Pca2_1 Hf0.5Zr0.5O2 (101) slab in vacuum (8 cation layers), [001] polar axis, Hf and Zr on alternating atomic planes, adsorption of 1 H2O per face plus transfer of 1 H⁺ from the positive to the negative face in each 37 Å² cell / r2SCAN+rVV10 (remark: not checked against measurements; sensitive to the arrangement of H; the k-mesh can miss a band edge) / bulk-referenced electron affinity (positive polarization face) 1.79 eV / electron affinity from the bulk CBM at the negative polar surface 2.08 eV
Pca2_1 ZrO2 (100) slab in vacuum (6 cation layers), bulk P ∥ c, 2×1 cell, adsorbate-free / r2SCAN+rVV10 (remark: not checked against measurements; the k-mesh can miss a band edge) / Eea relative to the bulk conduction-band edge (mean of both sides) 3.40 eV
Pca2_1 HfO2 (010) slab in vacuum (6 cation layers), polar c axis, coverage of 1 HCl per 26 Å² on each face / one-shot HSE06 on r2SCAN+rVV10 orbitals and geometries (remark: not checked against measurements; sensitive to the arrangement of H; the k-mesh can miss a band edge) / Eea relative to the bulk conduction-band edge (mean of both sides) 3.01 eV